Calculated properties

Formula	Symmetry	Case	Method	Remark	Result	observed
MnPd3Pt2	C2	-	BLYP	not the ground state	net magnetic moment μ 0.8 μB per atom	-
Zr4CSb2As	P-3m1	(11-20) surface, 3.6 Å film	PET-OMAD-S (machine-learned potential)	doubtful	surface formation energy 1.3 J/m^2	-
cobalt digermanide	I4/mcm	(101) surface, film thickness 3.8 Å	DFT (r2SCAN)	-	workfunction 4.8 eV	-
ScRuCoP2	I-4m2	(100) surface, 3.8 Å film	DFT (PBEsol)	doubtful	N(E) within ~0.2 eV of EF 0.440 states/eV per atom	-
Pd3Au2In2	R-3m	Zn substituting for Au, 1 in 8	r2SCAN+rVV10	-	N(E) within ~0.4 eV of EF 0.328 states/eV per atom	-
rhombohedral LAO	-	Eu_La center, site fraction 1/8	HLE17	-	M_tot per cell 6 μ_B; maximum site-projected spin moment 6.242 μ_B	-
HfZrPt12Ag2	I4/mmm	-	PET-OMat-S (machine-learned potential)	-	bulk modulus K 204 GPa	-
FeNi5	P4/mmm	(110) surface, film thickness 10.4 Å	hybrid DFT (HSE06)	doubtful: the cells may be in different spin or electronic states, so their differences needn't come from the stated change	N(E) within ~0.2 eV of EF 0.270 states/eV per atom; DOS spin polarization near EF 4.53 %	-
Sc2FeAl4Ge2	I4/mmm	(100) surface, 8.0 Å film	DFT (r2SCAN)	doubtful	mean nearest-neighbour distance 2.554 Å; slab thickness d between the centres of the outermost atoms 6.258 Å; shortest interatomic distance 2.404 Å	-
Ga3AlP3As	Pmm2	V_Ga^0 center (site 2 of 3), 32-atom host supercell	DFT (r2SCAN)	-	mean radial displacement of the defect's first coordination shell (positive outward) -0.029 Å; largest displacement of a host atom 0.085 Å	-
BaAl2Te4	P4/nbm	(101) surface, film thickness 13.1 Å	DFT (r2SCAN)	-	ionization potential (IP) 5.5 eV	-
MgPd2Cu	C2/m	Zn_Cu center, site fraction 1/8	SevenNet-0 (machine-learned potential)	-	substitution energy E_sub -0.8 eV	-
Zr4CoPd	P4/mcc	(101) surface, film thickness 8.3 Å	EAM (force field)	-	surface formation energy 1.7 J/m^2	-
Ti4Co5Ag	P4/mmm	-	r2SCAN+rVV10	-	N(E) within ~0.2 eV of EF 0.784 states/eV per atom	-
Na2LiCoH6	P-3m1	(11-20) surface, film thickness 7.5 Å	DFT (LDA)	-	ionization potential (IP) 4.2 eV	-
Ta3NbV	C2/m	W substituting for Ta (next to 2 Nb, 8 Ta and 4 V), 16.7% W	DFT (r2SCAN)	-	a-axis lattice constant 13.32 Å; lattice parameter b 4.561 Å; c 5.606 Å; average nearest-neighbor distance at the 14-coordinate dopant site 2.966 Å; per-atom volume change ΔV/V0 -1.526 %	-
Zn2TiO4	P4322	Co substituting for Zn (6-fold site), 1 in 8	r2SCAN+rVV10	-	substitution energy E_sub 0.8 eV	-
V2CrS4Se2	P3m1	P_Se center (site 2 of 2), site fraction 1/8	r2SCAN+rVV10	doubtful: the cells may be in different spin or electronic states, so their differences needn't come from the stated change	a-axis lattice constant 3.196 Å; c 19.06 Å; average nearest-neighbor distance at the 3-coordinate dopant site 2.317 Å; per-atom volume change ΔV/V0 0.717 %	-
Ba12Ni4SiO15	C2	-	r2SCAN0	-	calculated widest DOS gap near the Fermi level EF 2.461 eV; calculated ε(lowest unoccupied) − ε(highest occupied) 2.461 eV; maximum site-projected spin moment 1.631 μ_B	-
RhNiP	P4/nmm	Al substituting for Ni, 1 in 8	AM05	doubtful: it includes the strain energy of another functional's geometry	substitution energy E_sub 1.8 eV	-
MgZnTe2	Pna21	(010) surface, film thickness 17.7 Å	OFR2	doubtful: it includes the strain energy of another functional's geometry	surface formation energy 0.3 J/m^2	-
Hf6RuAl2	P-62m	-	TPSS	-	N(E) within ~0.4 eV of EF 0.955 states/eV per atom	-
Sr2ZnPAs	-	(100) film, about 14 Å thick (on the ordered crystal's own axes)	EV93	-	calculated min. direct gap 0.734 eV	-
MgZr3Pt2PdAl2	Amm2	-	DFT (PBEsol)	-	N(E) within ~0.2 eV of EF 0.554 states/eV per atom; G_VRH 42.52 GPa; Hill-averaged Young's modulus 116.2 GPa; Poisson's ratio νH in the Hill approximation 0.366; longitudinal acoustic velocity (polycrystalline average) 4.783 km s⁻¹; transverse elastic wave velocity in the polycrystal 2.198 km s⁻¹	-
CsPbInCl6	P312	Sn_In center, x_Sn = 25%	r2SCANh	-	calculated widest DOS gap near the Fermi level EF 1.832 eV; calculated ε(lowest unoccupied) − ε(highest occupied) 1.094 eV; M_tot per cell 1 μ_B; maximum site-projected spin moment 0.341 μ_B	-
SrGa2O4	Fd-3m	-	r2SCAN+D3(BJ)-ATM	-	calculated band-gap energy 2.8 eV	SrGa2O4 (phase not stated): optical gap 4.7 eV (optical absorption)
W5RuIr4	P4/mmm	-	optB88-vdW	-	N(E) within ~0.2 eV of EF 0.590 states/eV per atom	-
NiTiO3	R3c	N substituting for O, 1 in 24	DD-r2SCANH	not the ground state; doubtful	calculated widest DOS gap near the Fermi level EF 1.446 eV	-
InGa4AlSb6	Cm	(010) surface, film thickness 6.5 Å	r2SCAN+D4	-	conduction band minimum below the vacuum level 4.4 eV	-
MgCdSn4O6	Cm	V_Sn^0 center (site 4 of 4), 36-atom host supercell	DD-PBE0	-	calculated ε(lowest unoccupied) − ε(highest occupied) 1.508 eV	-
Ag4Zn5	I4/mmm	(100) surface, 8.2 Å film	hybrid DFT (HSE06)	-	N(E) within ~0.2 eV of EF 0.261 states/eV per atom	-
La2Rh3Al	R-3m	-	MS-B86bl	-	N(E) within ~0.4 eV of EF 0.421 states/eV per atom	-